ordered Mg₀.₁₂₅Zn₀.₈₇₅Se in F4̄3m, Cr-on-Mg substitution (Cr_Mg), an ordered alloy by r2SCAN -> nearest-neighbour Cr–Se distance, charge state +2 2.38 Å, off-center displacement of Cr (charge state +2) 0.03 Å, nearest-neighbour Cr–Se distance, charge state +1 2.45 Å, off-center displacement of Cr (charge state +1) 0.07 Å, nearest-neighbour Cr–Se distance, charge state 0 2.49 Å, off-center displacement of Cr (charge state 0) 0.01 Å